We ran r2SCAN meta-GGA on a regular Si-Si bond with added F near the interface of SiO2 on Si0.75Ge0.25(001) strained to Si (1.6 Å into the Si0.75Ge0.25 from interface 1) (remark: one site in one model; shallow levels aren't counted; its depth differs with its charge) and found that its thermodynamically stable charge state for EF at the Si0.75Ge0.25 valence band maximum is 1 e and its stable defect charge state at EF = EC of Si0.75Ge0.25 is -1 e.